Formula & System & Functional & Remark & Result \\
\hline
TiN(111), with a full layer of F in the places of the next N & reaction F* + MoO2Cl2 → MoO2FCl2* (bound by one of its O in the place of that F), 0.93 nm² cell & r2SCAN+rVV10 & other bonds change too & interatomic distance across the newly formed Mo–F bond in the relaxed product 1.88 Å; interatomic distance across the newly formed O–Ti bond in the relaxed product 2.04 Å \\
amorphous HfO2 with 6.7 F per nm² & reaction F* + MoO2Cl2 → MoO2FCl2* (bound by one of its O in the place of that F), 1.19 nm² cell & r2SCAN+rVV10 & one patch of a glass that a learned potential made; the slab has a lower form & interatomic distance across the newly formed Mo–F bond in the relaxed product 1.85 Å; interatomic distance across the newly formed O–Hf bond in the relaxed product 2.03 Å \\